We ran r²SCAN on an In atom (bonded to 5 O at 2.09 to 2.24 Å) in amorphous In-Ga-Zn oxide (In:Ga:Zn = 2:2:1) (defect-free, quenched sample 4) (remark: such values missed their lab check, which had only other elements; a learned potential made the glass) and found that its quadrupole coupling C_Q of ¹¹⁵In is 248 MHz and its field-gradient asymmetry η is 0.75.